Computed values

We ran r2SCAN meta-GGA on CaNi4B4 (No. 86) and found that its second-order elastic constant C11 is 274 GPa, its second-order elastic constant C12 is 118 GPa, its second-order elastic constant C13 is 138 GPa, its second-order elastic constant C33 is 379 GPa, its second-order elastic constant C44 is 76.9 GPa and its second-order elastic constant C66 is 80.2 GPa.